Computed values

aqueous [Zn(CH3S)(H2O)4]⁺, trigonal bipyramidal, singlet, ligand bound by 1 thiol S; ligand, in any protonation state: methanethiolate / B3LYP-D4/C-PCM with 12 explicit outer waters / mean bond length from Zn to the ligand's thiol S: 2.313 Å / mean Zn–O(H2O) bond length: 2.137 Å / number of H-bonds donated by the solute to the outer waters: 8 / number of H-bonds accepted from outer-shell waters: 5